Computed values

compound; system; theory; remark; result
a free-standing (110) film of 12 cation layers cut from tetragonal (P42/nmc) Hf0.5Zr0.5O2; indexed on a 3.6 × 3.6 × 5.2 Å cell, Hf and Zr in alternate planes, bare; r²SCAN+rVV10; "not checked against measurements; it may have no barrier to the lower form; only metastable; the k-mesh can miss a band edge"; electron affinity (from the bulk band edge, mean of both faces) 3.15 eV
freestanding ZrO₂ membrane with (101) faces and 8 cation layers, derived from the polar oIII polymorph (Pca2_1); polar axis ∥ c, 1 O removed and 1 NH put in instead at each surface of a 37 Å² cell; one-shot HSE06 on r²SCAN+rVV10 orbitals and geometries; "not checked against measurements; it may have no barrier to the lower form; sensitive to the arrangement of H; only metastable; the k-mesh can miss a band edge"; electron affinity (from the bulk band edge, polarization's negative face) 2.13 eV
a free-standing (100) film of 6 cation layers cut from cubic (fluorite, Fm-3m) CeO2; with 3 HF taken up on each face per 29 Å² cell; r²SCAN+rVV10; "not checked against measurements; some molecules are loosely bound and turn easily; sensitive to the arrangement of H; the k-mesh can miss a band edge"; electron affinity (from the bulk band edge, mean of both faces) 5.50 eV